With PET-MAD-S 1.6+D3(BJ) (machine-learned potential), we obtain for LiNbRhTl (space group F4̄3m) a lowest zone-center optical phonon frequency (negative if imaginary) of 152.6 cm⁻¹, an isotropic average of the lattice thermal conductivity tensor at room temperature of 3.937 W/mK and an orientation-averaged phonon thermal conductivity at room temperature for isotopically pure material of 3.946 W/mK.